{"formula": "gaseous GeH2(NHMe2)", "case": "name: (dimethylamine)dihydridogermanium", "xc": "ωB97X-D3(BJ)", "r(Ge-H) (center to ligand) [Å]": 1.597, "R_Ge–N [Å]": 2.134, "H–Ge–H interatomic angle [degrees]": 93, "angle H-Ge-N [degrees]": 87}